DFT results

Within AM05, InLuZn (space group P-62m, hexagonal) (constrained to the MgLuZn lattice) is found to have a DOS near E_F (about ±0.2 eV) of 0.556 states/eV per atom.

Within r2SCAN, RbScO2 (space group P63/mmc) (+2% uniaxial strain along [1-100], other dimensions held) is found to have a low-frequency dielectric constant of 19.

Within PBEsol, ZrMnCoGe (space group F-43m, cubic) (constrained to the TiMnCoGe lattice) is found to have a net magnetic moment μ of 0.0 μB per atom.

CsBaF3 (space group R3c) was studied in PBE0+SOC, where its lowest zone-centre optic mode frequency (negative when imaginary) equals 46.42 cm⁻¹.

YCoGa5 (space group P4/mmm, tetragonal) was studied in LDA, where its formation energy equals -0.5 eV per atom.

Within HSE06, NbV2 (space group Fd-3m, cubic) (remark: doubtful: it includes the strain energy of another functional's geometry) is found to have a formation energy of -0.1 eV per atom.

Ti3Te (space group Pm-3n, cubic) was studied in SCAN, where its DOS near E_F (about ±0.2 eV) equals 1.440 states/eV per atom.

Ac4Se3SBr4 (space group I-42m) was studied in PET-OMat-S (machine-learned potential), where its polycrystalline shear wave velocity equals 1.304 km s⁻¹ and its Debye temperature Θ_D from the average sound velocity equals 135.2 K.

LaBiScAlO6 (space group R3, rhombohedral) was studied in PBEsol (remark: without LO-TO splitting), where its highest optical phonon frequency at Γ equals 705 cm⁻¹.

Within PET-OMAD-S (machine-learned potential), ScInN2 (space group P4/nmm, tetragonal) is found to have a shear modulus (VRH average) of 112.5 GPa, an E_VRH of 280.0 GPa, a single-crystal elastic constant C11 of 354.9 GPa, a single-crystal elastic constant C12 of 72.67 GPa, a single-crystal elastic constant C13 of 125.8 GPa and a single-crystal elastic constant C33 of 289.7 GPa.

PbVAsO6 (space group P312, trigonal) was studied in DD-RSH-CAM, where its computed band gap E_g equals 2.2 eV.

Al4Pt2GaGe (space group P-6m2, hexagonal) was studied in r2SCAN, where its DOS near E_F (about ±0.2 eV) equals 0.235 states/eV per atom.

Al5PBi2Sb2 (space group R3m, rhombohedral) was studied in MS-B86bl (remark: doubtful: it includes the strain energy of another functional's geometry), where its formation energy equals -0.1 eV per atom.

Within HSE12+SOC, Cs2ZrCl6 (space group P-3m1, trigonal) (+1% uniaxial deformation along [1-100]) (remark: without LO-TO splitting) is found to have a highest optical phonon frequency at Γ of 323 cm⁻¹.

Within r2SCAN, SrGa2O4 (space group P2_1/m, monoclinic) is found to have a K_0 of 141 GPa.

ScAl2CNO (space group R-3m, rhombohedral) (-1.5% uniaxial deformation along [11-20]) was studied in PBEsol, where its computed band gap E_g equals 0.0 eV.